DFT results

r2SCAN+rVV10 gives calcite-type GaBO3 an enthalpy of formation of -2.4 eV/atom.
DFT-LDA gives the niobium zirconium tantalum silicide NbZr2Ta5Si4 in No. 35 (remark: doubtful: it includes the strain energy of another functional's geometry) an enthalpy of formation of -0.6 eV/atom.